Simulation summary

C3H9NOSi (space group P2_1/c) by r²SCAN+rVV10 -> effective mass of holes at 8° to the c-axis 4.5 m_e, hole mass along the b-axis 8.5 m_e, mh* (8° from a*) 14 m_e
LaNiIrO6 (space group P312) by r²SCAN+U -> valence-band hole effective mass within the ab plane 10 m_e, hole effective mass along the c axis 10 m_e
Ra2PrNbO6 (space group C2/m) by r2SCAN meta-GGA -> mh* (3° from a*) 3.5 m_e, effective mass of holes at 3° to the c-axis 4.0 m_e, hole mass along the b-axis 4.1 m_e
InVCl2F (space group P4/mmm) by r²SCAN+U -> valence-band hole effective mass within the ab plane 10 m_e, hole effective mass along the c axis 8.5 m_e
Ba3Ga2N4 (space group Pnna) by r2SCAN meta-GGA -> hole effective mass along the c axis 1.9 m_e, a-axis hole mass mh,a 2.9 m_e, hole mass along the b-axis 5.3 m_e
Ba2GeO4 (space group P2_1/m) by r2SCAN meta-GGA -> hole mass along the b-axis 2.7 m_e, hole effective mass along [101] 7.3 m_e
C11H10N4O (space group Aea2) by r²SCAN+rVV10 -> hole mass along the b-axis 2.3 m_e, a-axis hole mass mh,a 2.3 m_e, hole effective mass along the c axis 37 m_e
Nd2Mo2O7 (space group I4_1/a) by r²SCAN+U -> valence-band hole effective mass within the ab plane 1.4 m_e, hole effective mass along the c axis 4.1 m_e
ordered Ga0.5Al0.5P (space group R3m) by r2SCAN meta-GGA -> valence-band hole effective mass within the ab plane 0.45 m_e, hole effective mass along the c axis 0.70 m_e
Bi2MoO6 (space group I-42m) by r2SCAN meta-GGA -> valence-band hole effective mass within the ab plane 3.9 m_e, hole effective mass along the c axis 41 m_e
Li2Sn(OH)6·2H2O (space group P2_1/c) by r2SCAN meta-GGA -> mh* (15° from a*) 14 m_e, hole mass along the b-axis 15 m_e, effective mass of holes at 15° to the c-axis 16 m_e
NaTlSr2Cl6 (space group R3) by r²SCAN+rVV10 -> valence-band hole effective mass within the ab plane 7.3 m_e, hole effective mass along the c axis 3.8 m_e